Computed values

According to HSE06 on r2SCAN geometries, an O atom (bonded to 4 Zn at 1.93 to 2.00 Å) in amorphous In-Zn oxide (In:Zn = 1:2) (defect-free, quenched sample 3) (remark: such values missed their lab check; a learned potential made the glass; the sign means little, as η is near 1) has a NQCC C_Q for ¹⁷O of 2.06 MHz.

According to HSE06 on r2SCAN geometries, an O atom (bonded to 2 In, 1 Ga and 2 Zn; 3.07 Å from the defect) at an O vacancy (charge +2; the missing O was bonded to 2 In and 1 Zn; nearest metals In at 2.3 Å, In at 2.5 Å, Zn at 2.8 Å, Ga at 2.9 Å and Ga at 3.0 Å) in In-Ga-Zn oxide (amorphous, 2:1:3 metal atomic ratio) (remark: such values missed their lab check; a learned potential made the glass; the sign means little, as η is near 1) has a NQCC C_Q for ¹⁷O of 3.41 MHz.

According to r2SCAN meta-GGA, an O atom (bonded to 1 In and 2 Ga; 3.05 Å from the defect) at interstitial H (charge -1; as H on metal; nearest metals In at 1.8 Å, In at 3.0 Å, Ga at 3.1 Å, Ga at 3.2 Å and Ga at 3.2 Å) in In-Ga-Zn oxide (amorphous, 1:4:1 metal atomic ratio) (remark: such values missed their lab check; a learned potential made the glass; usually not the lowest form at this charge; includes a lasting rearrangement of the glass) has a NQCC C_Q for ¹⁷O of 3.93 MHz and an EFG asymmetry parameter η of 0.53.

At the r2SCAN meta-GGA level, an O atom (bonded to 1 In, 1 Ga and 2 Zn; 3.94 Å from the defect) at interstitial H (charge -1; as H on metal; nearest metals Ga at 1.7 Å, In at 1.9 Å, In at 2.3 Å, Zn at 3.2 Å and Ga at 3.5 Å) in In-Ga-Zn oxide (amorphous, 3:1:2 metal atomic ratio) (remark: such values missed their lab check; a learned potential made the glass; usually not the lowest form at this charge) shows a NQCC C_Q for ¹⁷O of -2.45 MHz and an EFG asymmetry parameter η of 0.48.

According to LAK on r2SCAN geometries, an O atom (bonded to 2 In and 1 Zn; to 2 In and 2 Zn without the defect; 2.32 Å from the defect) at an O vacancy with one H 4.0 Å away (charge -1; as H on metal; the missing O was bonded to 2 In and 1 Ga; the metals nearest to the vacant site are Zn at 1.7 Å, In at 2.0 Å, In at 2.5 Å, Zn at 3.0 Å and Ga at 3.5 Å) in amorphous InGaZnO4 (cooled at 270 K/ps) (remark: such values missed their lab check; a learned potential made the glass; it may ionize in a larger cell; metals trap two of the electrons, and in HSE06 such forms are almost never as stable as charge +1) has a NQCC C_Q for ¹⁷O of 5.88 MHz.

According to HSE06 on r2SCAN geometries, an O atom (bonded to 1 Ga and 2 Zn; 2.86 Å from the defect) at an O vacancy (charge +2; the missing O was bonded to 1 Ga and 3 Zn; nearest metals Zn at 2.1 Å, Zn at 2.3 Å, Zn at 2.5 Å, Ga at 3.1 Å and Zn at 3.3 Å) in gallium zinc oxide (amorphous, 1 Ga per 2 Zn) (remark: such values missed their lab check; a learned potential made the glass; includes a lasting rearrangement of the glass) has a NQCC C_Q for ¹⁷O of 6.12 MHz.

At the HSE06 on r2SCAN geometries level, an O atom (bonded to 2 In, 1 Ga and 1 Zn; 2.80 Å from the defect) at an O vacancy (charge 0; the missing O was bonded to 1 In, 1 Ga and 1 Zn; nearest metals Zn at 1.5 Å, Ga at 1.7 Å, In at 2.5 Å, In at 3.1 Å and Ga at 3.4 Å) in In-Ga-Zn oxide (amorphous, 3:2:1 metal atomic ratio) (remark: such values missed their lab check; a learned potential made the glass) shows a NQCC C_Q for ¹⁷O of 1.45 MHz.

At the LAK on r2SCAN geometries level, an O atom (bonded to 4 In; 3.70 Å from the defect) at an O vacancy holding one H (charge +1; as H on metal; the missing O was bonded to 3 In; nearest metals In at 2.1 Å, In at 2.2 Å, In at 2.3 Å, In at 3.1 Å and In at 3.2 Å) in amorphous In2O3 (remark: such values missed their lab check; a learned potential made the glass) shows a NQCC C_Q for ¹⁷O of -1.71 MHz.